{"formula": "HfZr2Nb2O10", "sg": "#166", "case": "biaxial ε_∥ = +1%, (0001) plane", "xc": "GGA-PBE", "(0001) out-of-plane strain [%]": -1.389}
{"formula": "TiCrAlC", "sg": "#164", "case": "biaxial ε_∥ = +2%, (0001) plane", "xc": "GGA-PBE", "(0001) out-of-plane strain [%]": -1.132}